{"formula": "Be3Ti", "sg": "R-3m, No. 166", "case": "+2.4% uniaxial strain along [11-20], other dimensions held", "xc": "CHGNet 0.3.0 (machine-learned potential)", "E_strain [meV per atom]": 3.721, "axial stress under uniaxial loading (tensile positive) [GPa]": 4.773}
{"formula": "IrPt3Ni4Si8", "sg": "Pm, No. 6", "case": "+0.8% uniaxial strain along [100]", "xc": "SevenNet-0 (machine-learned potential)", "E_strain [meV per atom]": 0.249, "axial stress under uniaxial loading (tensile positive) [GPa]": 0.708}
{"formula": "AsPN2Cl4", "sg": "Cm, No. 8", "case": "+1.5% uniaxial strain along [010]", "xc": "PBE+D3(BJ)", "E_strain [meV per atom]": 0.060, "axial stress under uniaxial loading (tensile positive) [GPa]": 0.179}
{"formula": "germanium monosulfide", "sg": "R3m, No. 160", "case": "-1% biaxial strain in the (0001) plane", "xc": "rev-vdW-DF2", "E_strain [meV per atom]": 1.411, "⟨σ_∥⟩ (tension positive) [GPa]": -1.041}
{"formula": "Lu2GaScO6", "sg": "P-6m2, No. 187", "case": "+4.5% shear strain between [11-20] and [1-100]", "xc": "PET-OMAD-S (machine-learned potential)", "E_strain [meV per atom]": 3.001, "shear stress [GPa]": 1.794}
{"formula": "Al2InGa3Sb6", "sg": "P31m", "case": "+1.2% biaxial strain in the (0001) plane", "xc": "MACE-MPA-0 (machine-learned potential)", "E_strain [meV per atom]": 2.798, "⟨σ_∥⟩ (tension positive) [GPa]": 1.193}
{"formula": "Zr3HfO8", "sg": "Pmm2, No. 25", "case": "+3% uniaxial strain along [001]", "xc": "r²SCAN", "E_strain [meV per atom]": 7.845, "axial stress under uniaxial loading (tensile positive) [GPa]": 7.497}
{"formula": "Mo2SeTe3", "sg": "P3m1", "case": "+1.5% uniaxial strain along [11-20], other dimensions held", "xc": "LDA", "E_strain [meV per atom]": 2.378, "axial stress under uniaxial loading (tensile positive) [GPa]": 2.110}
{"formula": "InPtZn", "sg": "Imma, No. 74", "case": "+1.2% uniaxial strain along [001]", "xc": "PET-OMat-S (machine-learned potential)", "E_strain [meV per atom]": 0.969, "axial stress under uniaxial loading (tensile positive) [GPa]": 1.199}
{"formula": "zinc-blende boron phosphide", "sg": "F-43m, No. 216", "case": "-1.5% uniaxial strain along [111], other dimensions held", "xc": "PBEsol", "E_strain [meV per atom]": 3.520, "axial stress under uniaxial loading (tensile positive) [GPa]": -6.525}
{"formula": "titanium disulfide", "sg": "P-3m1, No. 164", "case": "+2% biaxial strain in the (0001) plane", "xc": "r2SCAN+rVV10", "E_strain [meV per atom]": 7.850, "⟨σ_∥⟩ (tension positive) [GPa]": 3.429}
{"formula": "MgAg2", "sg": "Immm, No. 71", "case": "-1.5% uniaxial strain along [001]", "xc": "EAM (force field)", "remark": "doubtful: it relaxed to a cell whose proportions differ from the given one's by over 8%", "E_strain [meV per atom]": 0.317, "axial stress under uniaxial loading (tensile positive) [GPa]": -0.379}
{"formula": "hexagonal-diamond germanium", "case": "+1.2% biaxial strain in the (0001) plane", "xc": "SevenNet-l3i5 (machine-learned potential)", "E_strain [meV per atom]": 2.072, "⟨σ_∥⟩ (tension positive) [GPa]": 1.133}
{"formula": "zinc-blende indium arsenide", "case": "-3% biaxial strain in the (001) plane", "xc": "HSE06", "remark": "doubtful: it includes the strain energy of another functional's geometry", "E_strain [meV per atom]": 16.70}
{"formula": "Ag2CuSn", "sg": "Pmm2", "case": "+2% biaxial strain in the (001) plane", "xc": "LDA", "E_strain [meV per atom]": 6.359, "⟨σ_∥⟩ (tension positive) [GPa]": 2.958}
{"formula": "Sn8STe7", "sg": "Pmmm", "case": "-2% biaxial strain in the (100) plane", "xc": "PBEsol", "E_strain [meV per atom]": 7.970, "⟨σ_∥⟩ (tension positive) [GPa]": -2.094}
{"formula": "ScInAl2O6", "sg": "R3, No. 146", "case": "+2% biaxial strain in the (11-20) plane, other dimensions held", "xc": "PBEsol", "remark": "doubtful", "E_strain [meV per atom]": 9.826}
{"formula": "zinc-blende ZnTe", "case": "+1.6% biaxial strain in the (001) plane", "xc": "PET-OMAD-S (machine-learned potential)", "E_strain [meV per atom]": 2.715, "⟨σ_∥⟩ (tension positive) [GPa]": 0.960}
{"formula": "cubic strontium titanate", "sg": "Pm-3m, No. 221", "case": "+1% biaxial strain in the (001) plane", "xc": "PBE", "E_strain [meV per atom]": 2.785, "⟨σ_∥⟩ (tension positive) [GPa]": 3.484}
{"formula": "Mn2STe", "sg": "P21/m, No. 11", "case": "-1.6% uniaxial strain along [001]", "xc": "SevenNet-0 (machine-learned potential)", "E_strain [meV per atom]": 1.012, "axial stress under uniaxial loading (tensile positive) [GPa]": -1.014}
{"formula": "rubidium aluminate", "sg": "Fd-3m, No. 227", "case": "+2.4% biaxial strain in the (001) plane, other dimensions held", "xc": "PBEsol", "E_strain [meV per atom]": 10.75, "⟨σ_∥⟩ (tension positive) [GPa]": 4.423}
{"formula": "cubic barium stannate", "case": "+1% uniaxial strain along [001]", "xc": "PBEsol", "E_strain [meV per atom]": 0.937, "axial stress under uniaxial loading (tensile positive) [GPa]": 2.339}
{"formula": "Zn6S2Se3Te", "sg": "P3m1", "case": "+3% shear strain between [0001] and [1-100]", "xc": "Stillinger-Weber (force field)", "E_strain [meV per atom]": 1.923, "shear stress [GPa]": 0.882}
{"formula": "AlTaO4", "sg": "Cmc21", "case": "-1.5% biaxial strain in the (001) plane", "xc": "PET-OMat-S (machine-learned potential)", "E_strain [meV per atom]": 4.960, "⟨σ_∥⟩ (tension positive) [GPa]": -4.375}
{"formula": "orthorhombic perovskite magnesium metagermanate", "case": "+3% uniaxial strain along [001]", "xc": "PBEsol", "E_strain [meV per atom]": 6.996, "axial stress under uniaxial loading (tensile positive) [GPa]": 8.298}
{"formula": "MgZn5O6", "sg": "C222, No. 21", "case": "-1.5% uniaxial strain along [001]", "xc": "rigid-ion Morse (force field)", "E_strain [meV per atom]": 0.323, "axial stress under uniaxial loading (tensile positive) [GPa]": -0.559}
{"formula": "TiW3", "sg": "P2/m, No. 10", "case": "+0.75% uniaxial strain along [001]", "xc": "PET-MAD-S 1.6 (machine-learned potential)", "E_strain [meV per atom]": 0.669, "axial stress under uniaxial loading (tensile positive) [GPa]": 1.812}
{"formula": "Co3NiSi8", "sg": "Cmmm, No. 65", "case": "-4.5% biaxial strain in the (001) plane, other dimensions held", "xc": "MACE-MPA-0 (machine-learned potential)", "E_strain [meV per atom]": 84.09, "⟨σ_∥⟩ (tension positive) [GPa]": -24.84}
{"formula": "β-GaAlO3", "case": "+3.6% biaxial strain in the (010) plane, other dimensions held", "xc": "PBE", "E_strain [meV per atom]": 31.16, "⟨σ_∥⟩ (tension positive) [GPa]": 12.28}
{"formula": "GeSi3", "sg": "P3m1", "case": "-0.8% uniaxial strain along [0001]", "xc": "Tersoff (force field)", "E_strain [meV per atom]": 0.688, "axial stress under uniaxial loading (tensile positive) [GPa]": -1.334}
{"formula": "β-gallium oxide", "sg": "C2/m, No. 12", "case": "+1.5% biaxial strain in the (001) plane", "xc": "PBEsol", "E_strain [meV per atom]": 4.052, "⟨σ_∥⟩ (tension positive) [GPa]": 4.892}
{"formula": "Al2PAs", "sg": "R3m, No. 160", "case": "+0.5% biaxial strain in the (0001) plane", "xc": "GFN1-xTB (tight binding)", "E_strain [meV per atom]": 0.481, "⟨σ_∥⟩ (tension positive) [GPa]": 0.714}